DFT results

L12-ordered Au$_3$Cu, substitutional chromium on the gold site (Cr$_{\mathrm{Au}}$), 1 out of 24 by r2SCAN → electronic DOS in a window of about ±0.4 eV centered on the Fermi energy 0.286 states/eV per atom, spin polarisation in the vicinity of the Fermi level -0.65 %, total spin magnetic moment of the cell 4.097 μ_B, maximum atom-resolved spin moment 3.820 μ_B
RaCrS$_2$, (001) thin film, thickness: approx. 9 Å, indexing: ordered cell, substitution: Te for outermost S by HSE06 (remark: doubtful) → theoretical energy gap 0.97 eV